Simulation summary

r²SCAN predicts that Cu1 N2 O8 Sr2 [No. 12] has a largest spin moment on one atom of 0.609 μB.
AM05 predicts that rubidium lithium chromium iodide (Rb$_{2}$LiCrI$_{6}$) [No. 164] (under biaxial strain of -0.75% in the (0001) plane) has a largest spin moment on one atom of 2.990 μB.
HISS gives MnGe4S5 [I4] (remark: not the ground state) a largest spin moment on one atom of 4.617 μB.
LDA (VWN) predicts that the W-Ni compound WNi$_{7}$ [No. 225] (uniaxially strained by +1.6% along [111]) (remark: doubtful) has a largest spin moment on one atom of 0.000 μB.
HSE06 gives potassium ruthenium oxide (KRuO$_{3}$) [No. 14] (under biaxial strain of +0.5% in the (001) plane) a largest spin moment on one atom of 0.493 μB.
LDA predicts that C$_{4}$H$_{12}$Br$_{4}$FeAs [No. 216] (at 2 GPa) has a largest spin moment on one atom of 3.521 μB and a hole mass (harmonic mean over directions) of 0.925 m_e.
HSE06 gives lanthanum iron cobalt oxide (La$_{2}$FeCoO$_{6}$) [No. 148] (uniaxially strained by -1.5% along [0001]) a largest spin moment on one atom of 4.127 μB.
PBEsol gives Mn2IrO4 [P2/m] a largest spin moment on one atom of 4.150 μB and an energy relative to the Cmmm order of 91.74 meV/atom.